Simulation summary

WGeO4 in P4/mmm, at 6 GPa by r²SCAN => lattice constant a 3.401 Å, lattice constant c 4.875 Å, density 9.436 g/cm³, mean distance to the nearest neighbour 2.087 Å, shortest distance from W to its first shell of neighbours 2.084 Å, longest distance from W to its first shell of neighbours 2.084 Å
BaGa2P2O7 in R32, constrained to the BaGa2B2O7 lattice by N12 (remark: doubtful: a control may not isolate what it is meant to, or may not be quite as described) => electron effective mass 2.70 electron masses
NaLi2YP2 in P-3m1 by r²SCAN => electron effective mass 0.47 electron masses
Pt2FePd in Imm2, constrained to the Pt2FeCo lattice by HSEsol => calculated band gap 0.00 eV
MgCd2Zn2O5 in I-4m2 by vdW-DF2 (remark: doubtful: it includes the strain energy of another functional's geometry) => formation energy -1.75 eV per atom
nickel germanide in I4/mmm by PBEsol => formation energy -0.23 eV per atom
Ba2GaSnAs in P2_1/m by MACE-MPA-0 (machine-learned potential) => volume 36.1 Å³ per atom
TaV2MoO6 in R3, (0001) plane strained biaxially by +1.6% by PBEsol+U => density of states within about 0.2 eV of the Fermi level 0.213 states/eV per atom, spin polarisation near the Fermi level -82.87 %, largest spin moment on one atom 1.824 μB
BaMgCo5P2 in P4/mmm by PBEsol => spin polarisation near the Fermi level -52.94 %, largest spin moment on one atom 1.448 μB
Al7P5Sb2 in R3m by r²SCAN => density 3.050 g/cm³, mean distance to the nearest neighbour 2.406 Å, lattice constant a 4.005 Å, lattice constant c 69.03 Å, mean distance from the Al site to its 4 nearest neighbours 2.461 Å
TaNiAgAl in F-43m by r²SCAN => calculated band gap 0.00 eV
CdBe2S2Se in R3m by r²SCAN => elastic constant C13 41.10 GPa, elastic constant C33 186.1 GPa, elastic constant C44 28.97 GPa, Poisson's ratio (Hill average) 0.288, longitudinal speed of sound in a polycrystal 5.456 km/s, transverse speed of sound in a polycrystal 2.975 km/s